Simulation summary

| Formula | Symmetry | Case | Functional | Remark | Result | experiment |
|---|---|---|---|---|---|---|
| HfSe6SnZr | R-3 | R-3 site ordering, fraction of unlike pairs = 0% | rev-vdW-DF2 | - | electronic DOS in a window of about ±0.4 eV centered on the Fermi energy 0.211 states/eV per atom; total-energy difference E − E(ordered R3) -16.07 meV atom⁻¹ | - |
| RhTa | P4/mmm | - | WC | - | electronic DOS in a window of about ±0.2 eV centered on the Fermi energy 0.732 states/eV per atom; average v_F 6.411 10⁵ m/s | - |
| Ba2O8Pb4Ti | I4/mmm | - | r²SCAN | - | calculated lowest direct bandgap 0.763 eV | - |
| C24H20Si | P-421c | +1% biaxial strain in the (110) plane | LDA | - | calculated lowest direct bandgap 4.106 eV | - |
| Au3Cd | I4/mmm | +2% [110] uniaxial strain | SCAN | - | electronic DOS in a window of about ±0.2 eV centered on the Fermi energy 0.280 states/eV per atom; average v_F 13.61 10⁵ m/s | - |
| Al2Ir3Mn | P-3m1 | under 10 GPa pressure | PET-OMat-S (machine-learned potential) | - | mean atomic volume 13.3 Å^3/atom | - |
| ordered In0.5Ga0.5Te | P3m1 | - | PBEsol+D3(BJ) | doubtful: the gap is so narrow that the bands may be inverted | directionally averaged hole effective mass (harmonic mean) 0.117 m_0 | - |
| PbGe3Te4 | R3m | at 2 GPa | PBEsol | - | optical absorption threshold at 10 per micron 0.834 eV; R(589 nm) 71.98 %; n(589 nm) 4.169; extinction coefficient k at 589 nm 5.726; n(193 nm) 1.153; extinction coefficient k at 193 nm 1.881 | - |
| Cd2InO6Sb | R3 | +0.75% [0001] uniaxial strain | r²SCAN | - | mean atomic volume 12.6 Å^3/atom | - |
| WCo5PtAl | Amm2 | - | EAM (force field) | - | arithmetic mean of the Voigt and Reuss shear moduli 52.98 GPa; E_Hill 145.1 GPa; Poisson's ratio (Voigt–Reuss–Hill average) 0.370; polycrystalline longitudinal elastic wave velocity v_l 4.729 km/s; speed of sound (shear waves, polycrystal) 2.149 km/s; Debye temperature (elastic) 309.4 K | - |
| Gd2S3-type yttrium sesquioxide | Pnma | - | HSE06 | - | calculated lowest direct bandgap 4.332 eV | Y2O3 (Ia-3): band gap = 5.7 eV |
| Ag3Ba2NiSi2 | P3m1 | fixed Ba2NiCu3Si2 cell | PBEsol | doubtful | Debye temperature (elastic) 259.1 K | - |